Computed values

We ran r²SCAN+rVV10 on MoCl4 [C2/m] and found that its density is 3.450 g/cm³, its mean distance to the nearest neighbour is 2.344 Å, its lattice constant a is 11.66 Å, its lattice constant b is 6.463 Å, its lattice constant c is 8.113 Å and its β of the conventional cell is 131.5 °. Experiment gives MoCl4 (phase not stated) a density of 3.2 g/cm³.